DFT results

1. Ta<sub>2</sub>NbC<sub>2</sub> (space group C2/c, #15): r²SCAN Ta 5d contribution to N(E<sub>F</sub>) in states per eV per Ta atom 0.46, Nb 4d contribution to N(E<sub>F</sub>) in states per eV per Nb atom 0.51, C 2p contribution to N(E<sub>F</sub>) in states per eV per C atom 0.083
2. CsPuSnCl6 (space group C2): r²SCAN+rVV10 abs(m<sub>spin</sub>) on Pu (SOC) 4.53 μB, total m<sub>s</sub> (with SOC) 4.86 μB per formula unit
3. C4H4ClCuN2S (space group P-1): r²SCAN+rVV10 elastic stiffness constant C<sub>44</sub> 17.7 GPa, elastic stiffness constant C<sub>55</sub> 8.2 GPa, elastic stiffness constant C<sub>66</sub> 8.8 GPa, elastic stiffness constant C<sub>14</sub> -2.7 GPa, elastic stiffness constant C<sub>15</sub> -1.9 GPa, elastic stiffness constant C<sub>16</sub> 1.0 GPa
4. ScMg<sub>5</sub> (space group P4/mmm, #123): r²SCAN CIELAB lightness L* 91, a* (CIELAB colour) 0.00, b* coordinate in CIELAB colour space -2, CIELAB chroma C* 2
5. Fe<sub>4</sub>Ni<sub>7</sub>Ir (space group P-1, #2): r²SCAN magnetic moment on the iridium atom 0.60 μB
6. KYbAsS<sub>4</sub> (space group P2<sub>1</sub>/m, #11): r²SCAN+rVV10 As–S nearest-neighbor distance 2.18 angstrom, Yb–S nearest-neighbor distance 2.80 angstrom, K–S nearest-neighbor distance 3.16 angstrom
7. Y<sub>8</sub>Sb<sub>3</sub>Te<sub>4</sub>S (space group R-3m, #166): r²SCAN+rVV10 ⟨q<sub>Bader</sub>⟩(Y) 1.68 e, ⟨q<sub>Bader</sub>⟩(Sb) -1.90 e, ⟨q<sub>Bader</sub>⟩(Te) -1.49 e, ⟨q<sub>Bader</sub>⟩(S) -1.82 e
8. Zr<sub>4</sub>SnC<sub>2</sub>S (space group P-6m2, #187): r²SCAN n(C 2p) per atom summed over filled states 3.3, centre of gravity of the occupied C 2p states with respect to the Fermi energy -3.50 eV, n(S 3p) per atom summed over filled states 4.6, centre of gravity of the occupied S 3p states with respect to the Fermi energy -5.22 eV
9. Ti2VSb (space group P42/mmc): r²SCAN absolute value of the nuclear quadrupole coupling constant of vanadium 2.32 MHz, frequency of the uppermost V NQR line 0.497 MHz, zz component of the Sb electric-field-gradient tensor in its principal axis system -4.94 ×10²¹ V/m², antimony electric field gradient (EFG) asymmetry parameter 0.93, absolute value of the nuclear quadrupole coupling constant of antimony 64.9 MHz, frequency of the uppermost Sb NQR line 17.3 MHz
10. Co<sub>2</sub>RhSi<sub>2</sub> (space group P4/mbm, #127): r²SCAN bulk elastic modulus 238 GPa
11. Ag<sub>2</sub>Mg<sub>2</sub>TeO<sub>6</sub> (space group C2/m, #12): HSE theoretical smallest direct band-gap energy E<sub>g</sub>,dir 2.82 eV, theoretical E<sub>g</sub> (with SOC) 2.61 eV, theoretical direct gap E<sub>g</sub>,dir with spin-orbit coupling included 2.81 eV
12. AlIrO<sub>4</sub> (space group Cmmm, #65): HSE theoretical smallest direct band-gap energy E<sub>g</sub>,dir 1.11 eV